We ran HSE06-D3(BJ)//r2SCAN+rVV10 on the etch step (*O)2SiF2 + Cl(g) → (*O)SiClF2 + *O• (Cl• breaking the Si-O back bond, from the Si side; once the site has reacted with 1 HF) on α-cristobalite SiO₂(101) with an F coverage of 4.9 nm⁻² (in-plane supercell area: 1.63 nm2) (remark: this method missed its lab check on barriers; semilocal DFT tends to lower or remove radicals' barriers) and found that its activation barrier (from the adsorbed state) is 1.66 eV, its reverse barrier is 0.55 eV and its overall barrier (largest rise from any state to a later one) is 1.66 eV.